Simulation summary

MnFe2Pt2Pd5 [P4mm]
functional: r2SCAN
near-Fermi-level density of states (DOS, window half-width ≈ 0.2 eV): 0.756 states/eV per atom
spin polarization near E_F: -43.40 %
largest single-site spin moment (m_max): 4.022 Bohr magnetons

La6InPb2 [P-62m]
functional: LDA (VWN)
near-Fermi-level density of states (DOS, window half-width ≈ 0.2 eV): 1.541 states/eV per atom